First-principles data

(001) monoclinic RhNb surface (space group P2/m), 11.3-Å-thick slab
functional: HSE
work function: 4.30 eV

(100) tetragonal PdRuLaSi₂ surface (space group I4̄m2), 10.3-Å-thick slab
functional: HSE
work function: 4.01 eV

CuNi, thin (001)-oriented layer, thickness: approx. 12 Å
functional: DFT-LDA
work function: 5.25 eV

(100) tetragonal Co₂ZrP₂ surface (space group I4/mmm), 3.7-Å-thick slab
functional: DFT-LDA
work function: 4.81 eV